According to LDA, rhombohedral AlBAs2 (space group R3m, #160) (20 GPa) has a cell volume per atom of 15.0 Å^3/atom.